Calculated properties

PET-OMat-S (machine-learned potential) predicts that NiAgZn4 (space group No. 12) has a min. optical phonon freq. at Γ (imag. as negative) of 10.18 cm⁻¹.